Calculated properties

Within HSE06 on r2SCAN geometries, a Zn atom (bonded to 4 O; 3.66 Å from the defect) at interstitial H (charge -1; as H on metal; nearest metals In at 1.9 Å, In at 2.3 Å, Ga at 3.2 Å, In at 3.2 Å and In at 3.3 Å) in low-density amorphous InGaZnO<sub>4</sub> (5.53 g/cm³) (remark: such values missed their lab check; a learned potential made the glass; usually not the lowest form at this charge) is found to have a ⁶⁷Zn quadrupole coupling C_Q (eQV_zz/h) of 14.2 MHz.